Calculations on a neutral missing Pd atom (13-fold site) in Zr3Pd2Zn [P4mm] (24-atom supercell, elemental reference states) with DFT (PBEsol) yield a formation energy of 2.10 eV.
With r²SCAN+SOC, we obtain for a neutral missing Mg atom (site 1 of 2) in Mg2IrCuO6 [R3] (40-atom supercell, elemental reference states) (remark: doubtful: it includes the strain energy of another functional's geometry) a formation energy of 7.15 eV.
Calculations on a neutral missing Sc atom in ScTiNi4Ga2 [P-6m2] (32-atom supercell, elemental reference states) with HSE06 hybrid DFT (remark: doubtful: it includes the strain energy of another functional's geometry) yield a formation energy of 4.49 eV.
With DFT (PBEsol), we obtain for a neutral missing Ti atom in TiNiSi [P-62m] (27-atom supercell, elemental reference states) a formation energy of 3.06 eV.
With r²SCAN-L, we obtain for a neutral missing Pd atom in Sc4PdGa3 [Pmm2] (32-atom supercell, elemental reference states) (remark: doubtful: it includes the strain energy of another functional's geometry) a formation energy of 2.44 eV.
Calculations on a neutral interstitial C atom in Ag2In [Pnma] (Ag-rich case, periodic cell with 24 atoms) with HSE06 hybrid DFT (remark: doubtful: it includes the strain energy of another functional's geometry) yield a formation energy of 3.95 eV.
With HSE06 hybrid DFT, we obtain for a neutral missing Ba atom in BaCaMg [I4mm] (27-atom supercell, elemental reference states) (remark: doubtful: it includes the strain energy of another functional's geometry) a formation energy of 1.27 eV.
Calculations on a neutral missing Se atom (next to 3 Mg and 3 Pb) in MgPbSe2 [P-1] (32-atom supercell, elemental reference states) with r²SCAN+SOC (remark: doubtful: it includes the strain energy of another functional's geometry) yield a formation energy of 2.40 eV.
With r2SCAN meta-GGA, we obtain for a neutral interstitial H atom in Y2Sc4Ge3O2 [I4/mmm] (33-atom supercell, elemental reference states) a formation energy of -0.50 eV.
Calculations on a neutral S vacancy (site 6 of 6) in HfSnS3Te [Cm] (24-atom cell, from the pure elements) with r²SCAN+D3(BJ)-ATM yield a formation energy of 4.78 eV.
Calculations on a neutral missing Ba atom (14-fold site) in Ba3Al5 [P63/mmc] (Al-rich case, periodic cell with 32 atoms) with MS-B86bl (remark: doubtful: it includes the strain energy of another functional's geometry) yield a formation energy of 1.44 eV.
Calculations on a neutral Au-on-Cu antisite in AuCu [Pmma] (Cu-rich case, periodic cell with 32 atoms) with HSE06 hybrid DFT (remark: doubtful: it includes the strain energy of another functional's geometry) yield a formation energy of 0.62 eV.
With DFT (PBEsol), we obtain for a neutral Ti-on-Co antisite in TiCo2Al3 [P4/mmm] (24-atom supercell, elemental reference states) a formation energy of 1.89 eV.
Calculations on a neutral missing W atom (site 3 of 4) in TaW [P-1] (W-rich case, periodic cell with 32 atoms) with HSE06 hybrid DFT (remark: doubtful: it includes the strain energy of another functional's geometry) yield a formation energy of 4.11 eV.
Calculations on a neutral In-on-Te antisite in AgIn3Sb2Te2 [P-4m2] (32-atom supercell, elemental reference states) with vdW-DF3-opt1 (remark: doubtful: it includes the strain energy of another functional's geometry) yield a formation energy of 1.55 eV.
Calculations on a neutral missing Ir atom in BaIr4Ge6 [I-42m] (33-atom supercell, elemental reference states) with HSE06 hybrid DFT (remark: doubtful: it includes the strain energy of another functional's geometry) yield a formation energy of 2.59 eV.
With DFT (PBEsol), we obtain for a neutral Hf interstitial in Hf4AlC3 [P63/mmc] (48-atom cell, from the pure elements) a formation energy of 1.10 eV.
Calculations on the neutral Pt self-interstitial in La3Pt4Ge4 [Immm] (33-atom supercell, elemental reference states) with optPBE-vdW (remark: doubtful: it includes the strain energy of another functional's geometry) yield a formation energy of 0.13 eV.
Calculations on a neutral Se-on-S antisite (site 1 of 3) in Hf2SnS3Se3 [P3m1] (63-atom supercell, elemental reference states) with optB88-vdW (remark: doubtful: it includes the strain energy of another functional's geometry) yield a formation energy of 0.66 eV.
Calculations on a neutral missing Nb atom in K2NbSnO6 [Fm-3m] (40-atom supercell, elemental reference states) with PET-MAD-S 1.6 (machine-learned potential) yield a formation energy of 20.73 eV.
With r²SCAN+SOC, we obtain for a neutral La-on-Ca antisite in CaLa2SbN [P4/mmm] (40-atom supercell, elemental reference states) a formation energy of -0.22 eV.
With HSE06 hybrid DFT, we obtain for a neutral O interstitial in LaCuO3 [Imma] (40-atom cell, from the pure elements) (remark: doubtful: it includes the strain energy of another functional's geometry) a formation energy of 5.45 eV.
With DFT (PBEsol), we obtain for a neutral Al-on-Si antisite (site 2 of 3) in Co3AlSi5 [P-1] (36-atom cell, from the pure elements) a formation energy of 0.37 eV.
With r²SCAN+D3(BJ), we obtain for a neutral missing O atom (next to 1 Al) in CdAl2SnO6 [P-3m1] (30-atom supercell, elemental reference states) a formation energy of 2.86 eV.
With MACE-MPA-0 (machine-learned potential), we obtain for a neutral missing Co atom in Zr2Co2Au [P4/mbm] (30-atom supercell, elemental reference states) a formation energy of 0.46 eV.
With DFT (PBEsol), we obtain for a neutral Zr-on-Ga antisite in ZrCuGa [F-43m] (48-atom cell, from the pure elements) a formation energy of 3.90 eV.
With r2SCAN meta-GGA, we obtain for a neutral Ga-on-Al antisite (site 1 of 4) in Ga2Al4P3As3 [Pm] (24-atom supercell, elemental reference states) a formation energy of 0.43 eV.
Calculations on a neutral missing Mo atom in Mo3Co2N [P4132] (24-atom supercell, elemental reference states) with DFT (PBEsol) yield a formation energy of 2.56 eV.
Calculations on a neutral Ar interstitial in HfPt4In [P21/m] (24-atom cell, from the pure elements) with SOGGA11 (remark: doubtful: it includes the strain energy of another functional's geometry) yield a formation energy of 7.54 eV.
Calculations on a neutral Cd-on-Zn antisite (site 2 of 2) in MgCdZnSe3 [P3m1] (48-atom supercell, elemental reference states) with PET-OMat-S+D3(BJ) (machine-learned potential) yield a formation energy of 0.12 eV.
Calculations on a neutral Ti-on-Ta antisite in Ti2TaAg3Al6 [I4mm] (48-atom supercell, elemental reference states) with PET-MAD-S 1.6 (machine-learned potential) yield a formation energy of -0.24 eV.
Calculations on a neutral Mg-on-Al antisite in MgY3Pd2CuAl2 [Amm2] (36-atom supercell, elemental reference states) with WC (remark: doubtful: it includes the strain energy of another functional's geometry) yield a formation energy of 0.62 eV.